compound  space group  system  method  remark  formation energy [eV/atom]
Ga4SnSb2Te  Fmm2, orthorhombic  Fmm2 ordering  r²SCAN+SOC  doubtful: it includes the strain energy of another functional's geometry  -0.2
SrMg2Sb2O8  P-3  -  r²SCAN  -  -2.2
LaZnGeI  R-3m, rhombohedral  -  PET-OMat-S+D3(BJ) (machine-learned potential)  -  -1.0
CaZnCdSO6  R3  -  HSE06  -  -1.4
PdCo7Ge4  P-3m1  -  r²SCAN  doubtful: it includes the strain energy of another functional's geometry  0.0
GeBi2S2Te2  Imm2  -  r²SCAN+rVV10+SOC  -  -0.1
Nb4W2Si3Ge  Imma, orthorhombic  -  PBEsol  -  -0.5
Au3TeO3F3  R3, rhombohedral  -  r²SCAN-L  -  -0.7
Ni4AgGa  Cmmm, orthorhombic  -  r²SCAN+rVV10  -  0.0
CeRhNiSnSb  P4/nmm, tetragonal  -  PBEsol  -  -0.7
YNb2Ru3  P4/mmm, tetragonal  -  MACE-MPA-0 (machine-learned potential)  -  -0.3
Pt3AgZn2  P4/mmm, tetragonal  -  PBEsol  -  -0.4